Computed values

crystal, symmetry, theory, ΔHf [eV/atom]
zinc hafnium molybdenum oxide ZnHfMoO6, "P21/c, No. 14", r²SCAN, -2.51
strontium ruthenium oxide Sr11Ru10O33, "P-1, No. 2", r²SCAN, -2.05
thallium mercury palladium selenide Tl4HgPdSe4, "I-4, No. 82", r²SCAN+rVV10, -0.32
magnesium zirconium tin oxide MgZr2SnO6, "Pc, No. 7", r²SCAN+rVV10, -3.11
copper tungsten selenide Cu2WSe4, "I-42m, No. 121", r²SCAN+rVV10, -0.36
Zn2Nb2Te5, Fdd2, r²SCAN+rVV10, -0.47
KLaGe, Pnma, r²SCAN, -0.51
Hf2VAu, P4/nmm, r²SCAN, -0.32